DFT results

clean amorphous InGaZnO4 surface, surface Zn atom (bonded to 3 O; 3.0 Å below the surface's top heavy atom) by r2SCAN on r2SCAN+rVV10 geometries (remark: one small patch, and a learned potential made the glass) => Q_Bader of Zn (ground state) 1.31 e, atoms-in-molecules (AIM) charge on Zn with the core vacancy present and its charge counted 1.89 e